Simulation summary

Formula & Symmetry & Case & Functional & Remark & Result & experiment \\
\hline
silicon carbide & P6$_3$/mmc & - & DFT (PBE) & - & density of states within about 0.2 eV of the Fermi energy 0.116 states/eV per atom & - \\
calcium hydride & P4/nmm & under 16 GPa & GW (G0W0 from PBEsol) & - & calculated bandgap energy 4.38 eV & - \\
S$_4$SnTi & I$\bar{4}$ & - & DFT-LDA & - & lowest optical-branch frequency at the BZ center (negative for an imaginary mode) 74.48 cm⁻¹ & - \\
NbO$_6$Pb$_2$Ti & R3m & - & vdW-DF-C09 & - & density of states within about 0.2 eV of the Fermi energy 0.267 states/eV per atom & - \\
Al3AsP2 & P3m1 & - & DFT (PBEsol) & - & elastic stiffness constant C$_{13}$ 43.67 GPa; elastic stiffness constant C$_{33}$ 157.6 GPa; elastic stiffness constant C$_{44}$ 38.37 GPa; isotropic Poisson ratio (VRH) 0.273; hardness (Vickers, empirical estimate) 6.589 GPa; speed of sound (longitudinal, polycrystalline) 7.024 km s⁻¹ & - \\
MoNbS$_4$ & P$\bar{3}$m1 & (0001) in-plane biaxial strain of +0.8% & GFN1-xTB (tight binding) & doubtful: it relaxed to a cell whose proportions differ from the given one's by over 8% & density of states within about 0.4 eV of the Fermi energy 0.465 states/eV per atom; E$_{strain}$ 1.258 meV per atom; average in-plane stress (tensile positive) 1.295 GPa & - \\
Nb2W2Mo & Cm & +1.5% biaxial strain in the (001) plane & TPSS & - & density of states within about 0.2 eV of the Fermi energy 0.520 states/eV per atom & - \\
zirconium ditelluride & P$\bar{3}$m1 & - & r2SCAN+rVV10 & - & compression modulus 27 GPa & - \\
SrSi2 & P-3m1 & - & DFT (r2SCAN) & doubtful & ⟨v$_F$⟩ 6.461 10⁵ m/s & - \\
AlGa$_2$N$_3$ & P3m1 & - & PET-MAD-S 1.6 (machine-learned potential) & without LO-TO splitting & highest optical phonon frequency at Γ 762 cm⁻¹ & - \\
cubic perovskite strontium hafnate & - & under 6 GPa & PBE0@PBE & - & calculated bandgap energy 6.29 eV & SrHfO3 (cubic perovskite, Pm-3m) at ambient pressure: band gap 6.1 eV \\
PdPtS$_2$ & Pmmm & 33% unlike-species pairs, Pmmm ordering & DFT (PBE) & - & E − E(Pmm2 ordering) 1.099 meV per atom & - \\
C$_6$NbSi$_5$ & P3m1 & - & PET-OMat-S (machine-learned potential) & - & heat of formation -0.11 eV/atom & - \\
AlCu & P$\bar{6}$m2 & - & DFT (PBE) & - & heat of formation -0.13 eV/atom & AlCu (η2, C2/m): formation enthalpy -39.9 kJ/mol \\
CuHfN$_2$Na & P$\bar{4}$m2 & - & DFT (r2SCAN) & - & electron effective mass 0.30 m₀ & - \\
InAl5As2Sb4 & P3m1 & - & LAK & - & calculated bandgap energy 0.97 eV & - \\
Cs2MnTe2 & Ibam & - & DFT (PBEsol) & - & electron effective mass 6.77 m₀ & - \\
CdO$_6$Zn$_5$ & Cm & (100) in-plane biaxial strain of -1.2% & PET-OMAD-S (machine-learned potential) & - & E$_{strain}$ 2.298 meV per atom; average in-plane stress (tensile positive) -2.450 GPa & - \\
O$_5$SnW & I4mm & - & HSE06@PBE & - & calculated minimum direct band gap 4.197 eV & - \\
Cu2SeSO8 & Amm2 & -3% biaxial strain in the (001) plane & DFT (PBE) & - & magnetization M 0.17 μ_B/atom & - \\
CaPbSn2O6 & P4/mmm & at 10 GPa & DFT (PBEsol) & - & dilatation ΔV/V -5.266 % & - \\
CdGa$_4$MgO$_8$ & F$\bar{4}$3m & - & DFT (PBE) & - & lattice parameter a 8.616 angstrom; crystal density 5.646 g/cm^3; mean distance to the closest neighbouring atom 2.032 angstrom & - \\
S$_3$SeSnTi & P3m1 & - & MS2 & doubtful: the gap is so narrow that the bands may be inverted & electron effective mass 0.64 m₀ & - \\
BBe$_2$F$_2$O$_3$Rb & R32 & - & mBJ & - & hole effective mass m$_h$* harmonically averaged over directions 3.640 m₀ & - \\